Calculated properties

According to RPBE + dilute-defect thermodynamics with r2SCAN vibrations, a vacant Al site (VAl) in WAl5 in P6322, hexagonal (site of multiplicity 2 and symmetry 3.2, lowest such form found) (remark: the same calculation in r2SCAN missed its lab check on diffusion in compounds) has a log10 of the equilibrium concentration per lattice site at 400 °C (stoichiometric crystal) of -10.8, a log10 of the equilibrium concentration per lattice site at 400 °C (0.2 at.% excess Al) of -11.9 and a log10 of the equilibrium concentration per lattice site at 400 °C (0.2 at.% excess W) of -9.3.
At the RPBE + dilute-defect thermodynamics with r2SCAN vibrations level, a vacant Ta site (VTa) in TaAl3 in I4/mmm, tetragonal (D022 structure) (remark: the same calculation in r2SCAN missed its lab check on diffusion in compounds) shows a log10 of the equilibrium concentration per lattice site at 400 °C (stoichiometric crystal) of -8.1, a log10 of the equilibrium concentration per lattice site at 400 °C (0.2 at.% excess Al) of -2.6 and a log10 of the equilibrium concentration per lattice site at 400 °C (0.2 at.% excess Ta) of -12.3.
At the r2SCAN + dilute-defect thermodynamics with r2SCAN vibrations level, interstitial Mo in Mo3Si in Pm-3n (in an open site, not as a dumbbell, lowest such form found) (remark: not checked against measurements) shows a log10 of the equilibrium concentration per lattice site at 400 °C (stoichiometric crystal) of -53.0, a log10 of the equilibrium concentration per lattice site at 400 °C (0.2 at.% excess Mo) of -50.5 and a log10 of the equilibrium concentration per lattice site at 400 °C (0.2 at.% excess Si) of -55.5.
At the r2SCAN + dilute-defect thermodynamics with r2SCAN vibrations level, a vacant Al site (VAl) in ZrAl3 in I4/mmm, tetragonal (site of multiplicity 4 and symmetry -4m2, D023 structure) (remark: this method missed its lab check on diffusion in compounds) shows a log10 of the equilibrium concentration per lattice site at 400 °C (stoichiometric crystal) of -16.1, a log10 of the equilibrium concentration per lattice site at 400 °C (0.2 at.% excess Al) of -19.0 and a log10 of the equilibrium concentration per lattice site at 400 °C (0.2 at.% excess Zr) of -13.7.
At the PBEsol + dilute-defect thermodynamics with r2SCAN vibrations level, a lattice vacancy (VW) in W in Im-3m, cubic (remark: the same calculation in r2SCAN missed its lab check on diffusion in compounds, but not in pure metals) shows a log10 of the equilibrium concentration per lattice site at 400 °C of -25.3.
According to PBEsol + dilute-defect thermodynamics with r2SCAN vibrations, Al on Ni's site paired with interstitial Ni in Al3Ni in Pnma (lowest such form found) (remark: not checked against measurements) has a log10 of the equilibrium concentration per lattice site at 400 °C (stoichiometric crystal) of -14.0, a log10 of the equilibrium concentration per lattice site at 400 °C (0.2 at.% excess Al) of -12.4 and a log10 of the equilibrium concentration per lattice site at 400 °C (0.2 at.% excess Ni) of -15.1.
At the PBEsol + dilute-defect thermodynamics with r2SCAN vibrations level, interstitial Si (Si(i)) in Ru2Si in Pnma, orthorhombic (Si-Ru dumbbell on Ru's site, oriented about ⟨001⟩) (remark: not checked against measurements) shows a log10 of the equilibrium concentration per lattice site at 400 °C (stoichiometric crystal) of -21.6, a log10 of the equilibrium concentration per lattice site at 400 °C (0.2 at.% excess Ru) of -24.7 and a log10 of the equilibrium concentration per lattice site at 400 °C (0.2 at.% excess Si) of -18.5.
At the RPBE + dilute-defect thermodynamics with r2SCAN vibrations level, Lu vacancy in Al2Lu in Fd-3m (remark: the same calculation in r2SCAN missed its lab check on diffusion in compounds) shows a log10 of the equilibrium concentration per lattice site at 400 °C (stoichiometric crystal) of -12.6, a log10 of the equilibrium concentration per lattice site at 400 °C (0.2 at.% excess Al) of -7.9 and a log10 of the equilibrium concentration per lattice site at 400 °C (0.2 at.% excess Lu) of -17.4.
According to PBEsol + dilute-defect thermodynamics with r2SCAN vibrations, an Al-on-Mo antisite defect (AlMo) in Mo3Al8 in C2/m, monoclinic (site of multiplicity 4 and symmetry m, cell with β = 101°) (remark: not checked against measurements) has a log10 of the equilibrium concentration per lattice site at 400 °C (stoichiometric crystal) of -12.4, a log10 of the equilibrium concentration per lattice site at 400 °C (0.2 at.% excess Al) of -2.7 and a log10 of the equilibrium concentration per lattice site at 400 °C (0.2 at.% excess Mo) of -21.7.
At the r2SCAN + dilute-defect thermodynamics with r2SCAN vibrations level, interstitial Al (Al(i)) in AlCu in C2/m, monoclinic (in an open site, not as a dumbbell, lowest such form found, cell with β = 125°) (remark: not checked against measurements) shows a log10 of the equilibrium concentration per lattice site at 400 °C (stoichiometric crystal) of -11.0, a log10 of the equilibrium concentration per lattice site at 400 °C (0.2 at.% excess Al) of -10.5 and a log10 of the equilibrium concentration per lattice site at 400 °C (0.2 at.% excess Cu) of -11.6.
According to r2SCAN + dilute-defect thermodynamics with r2SCAN vibrations, a vacant Si site (VSi) in ZrSi2 in Cmcm, orthorhombic (site of multiplicity 4 and symmetry m2m, lowest such form found) (remark: this method missed its lab check on diffusion in compounds) has a log10 of the equilibrium concentration per lattice site at 400 °C (stoichiometric crystal) of -8.0, a log10 of the equilibrium concentration per lattice site at 400 °C (0.2 at.% excess Si) of -10.8 and a log10 of the equilibrium concentration per lattice site at 400 °C (0.2 at.% excess Zr) of -2.2.
At the RPBE + dilute-defect thermodynamics with r2SCAN vibrations level, a vacant Sc site (VSc) in AlSc in Pm-3m, cubic (remark: the same calculation in r2SCAN missed its lab check on diffusion in compounds) shows a log10 of the equilibrium concentration per lattice site at 400 °C (stoichiometric crystal) of -5.2, a log10 of the equilibrium concentration per lattice site at 400 °C (0.2 at.% excess Al) of -3.7 and a log10 of the equilibrium concentration per lattice site at 400 °C (0.2 at.% excess Sc) of -6.5.
According to RPBE + dilute-defect thermodynamics with r2SCAN vibrations, interstitial Ru in Ru2Al3 in I4/mmm (in an open site, not as a dumbbell, lowest such form found) (remark: not checked against measurements; uses lower magnetic states in which it wasn't relaxed) has a log10 of the equilibrium concentration per lattice site at 400 °C (stoichiometric crystal) of -39.7, a log10 of the equilibrium concentration per lattice site at 400 °C (0.2 at.% excess Al) of -46.3 and a log10 of the equilibrium concentration per lattice site at 400 °C (0.2 at.% excess Ru) of -33.2.
According to r2SCAN + dilute-defect thermodynamics with r2SCAN vibrations, a vacant Si site (VSi) in CoSi in P213, cubic (remark: this method missed its lab check on diffusion in compounds; the vibrations' electronic state is unsure) has a log10 of the equilibrium concentration per lattice site at 400 °C (stoichiometric crystal) of -9.8, a log10 of the equilibrium concentration per lattice site at 400 °C (0.2 at.% excess Co) of -7.2 and a log10 of the equilibrium concentration per lattice site at 400 °C (0.2 at.% excess Si) of -15.1.
According to RPBE + dilute-defect thermodynamics with r2SCAN vibrations, Mo vacancy in Mo3Al in Pm-3n (remark: the same calculation in r2SCAN missed its lab check on diffusion in compounds) has a log10 of the equilibrium concentration per lattice site at 400 °C (stoichiometric crystal) of -20.5, a log10 of the equilibrium concentration per lattice site at 400 °C (0.2 at.% excess Al) of -19.1 and a log10 of the equilibrium concentration per lattice site at 400 °C (0.2 at.% excess Mo) of -22.0.
At the RPBE + dilute-defect thermodynamics with r2SCAN vibrations level, interstitial Al (Al(i)) in VAl3 in I4/mmm, tetragonal (Al-Al dumbbell on Al's site, oriented about ⟨001⟩, D022 structure) (remark: not checked against measurements) shows a log10 of the equilibrium concentration per lattice site at 400 °C (stoichiometric crystal) of -32.2, a log10 of the equilibrium concentration per lattice site at 400 °C (0.2 at.% excess Al) of -30.3 and a log10 of the equilibrium concentration per lattice site at 400 °C (0.2 at.% excess V) of -33.6.
According to RPBE + dilute-defect thermodynamics with r2SCAN vibrations, a vacant Al site (VAl) in Al3Ni5 in Cmmm, orthorhombic (site of multiplicity 2 and symmetry mmm, with the a axis shorter than b) (remark: the same calculation in r2SCAN missed its lab check on diffusion in compounds) has a log10 of the equilibrium concentration per lattice site at 400 °C (stoichiometric crystal) of -10.4, a log10 of the equilibrium concentration per lattice site at 400 °C (0.2 at.% excess Al) of -11.0 and a log10 of the equilibrium concentration per lattice site at 400 °C (0.2 at.% excess Ni) of -9.7.
At the RPBE + dilute-defect thermodynamics with r2SCAN vibrations level, interstitial Al (Al(i)) in AlAu in P21/m, monoclinic (Al-Al dumbbell on Al's site, oriented about ⟨010⟩, cell with β = 92°) (remark: not checked against measurements) shows a log10 of the equilibrium concentration per lattice site at 400 °C (stoichiometric crystal) of -11.9, a log10 of the equilibrium concentration per lattice site at 400 °C (0.2 at.% excess Al) of -10.7 and a log10 of the equilibrium concentration per lattice site at 400 °C (0.2 at.% excess Au) of -13.9.
According to r2SCAN + dilute-defect thermodynamics with r2SCAN vibrations, Si vacancy in HfSi2 in Cmcm (site of multiplicity 4 and symmetry m2m, lowest such form found) (remark: this method missed its lab check on diffusion in compounds) has a log10 of the equilibrium concentration per lattice site at 400 °C (stoichiometric crystal) of -5.2, a log10 of the equilibrium concentration per lattice site at 400 °C (0.2 at.% excess Hf) of -2.2 and a log10 of the equilibrium concentration per lattice site at 400 °C (0.2 at.% excess Si) of -6.7.
According to PBEsol + dilute-defect thermodynamics with r2SCAN vibrations, interstitial Si (Si(i)) in LuSi in Cmcm, orthorhombic (in an open site, not as a dumbbell, lowest such form found) (remark: not checked against measurements) has a log10 of the equilibrium concentration per lattice site at 400 °C (stoichiometric crystal) of -21.8, a log10 of the equilibrium concentration per lattice site at 400 °C (0.2 at.% excess Lu) of -35.6 and a log10 of the equilibrium concentration per lattice site at 400 °C (0.2 at.% excess Si) of -14.5.
At the PBEsol + dilute-defect thermodynamics with r2SCAN vibrations level, a vacant Si site (VSi) in Pt2Si in I4/mmm, tetragonal (remark: the same calculation in r2SCAN missed its lab check on diffusion in compounds) shows a log10 of the equilibrium concentration per lattice site at 400 °C (stoichiometric crystal) of -10.3, a log10 of the equilibrium concentration per lattice site at 400 °C (0.2 at.% excess Pt) of -2.5 and a log10 of the equilibrium concentration per lattice site at 400 °C (0.2 at.% excess Si) of -21.7.
At the RPBE + dilute-defect thermodynamics with r2SCAN vibrations level, a Pd-on-Al antisite defect (PdAl) in Al3Pd2 in P-3m1, trigonal (site of multiplicity 1 and symmetry -3m.) (remark: not checked against measurements) shows a log10 of the equilibrium concentration per lattice site at 400 °C (stoichiometric crystal) of -18.1, a log10 of the equilibrium concentration per lattice site at 400 °C (0.2 at.% excess Al) of -19.0 and a log10 of the equilibrium concentration per lattice site at 400 °C (0.2 at.% excess Pd) of -16.8.
At the RPBE + dilute-defect thermodynamics with r2SCAN vibrations level, interstitial Al in RuAl in Pm-3m (Al-Al dumbbell on Al's site, oriented about ⟨110⟩) (remark: not checked against measurements; uses lower magnetic states in which it wasn't relaxed) shows a log10 of the equilibrium concentration per lattice site at 400 °C (stoichiometric crystal) of -35.9, a log10 of the equilibrium concentration per lattice site at 400 °C (0.2 at.% excess Al) of -33.6 and a log10 of the equilibrium concentration per lattice site at 400 °C (0.2 at.% excess Ru) of -38.2.
At the PBEsol + dilute-defect thermodynamics with r2SCAN vibrations level, Si on Ni's site paired with interstitial Ni in Ni2Si in Pnma (lowest such form found) (remark: not checked against measurements) shows a log10 of the equilibrium concentration per lattice site at 400 °C (stoichiometric crystal) of -28.2, a log10 of the equilibrium concentration per lattice site at 400 °C (0.2 at.% excess Ni) of -31.4 and a log10 of the equilibrium concentration per lattice site at 400 °C (0.2 at.% excess Si) of -19.5.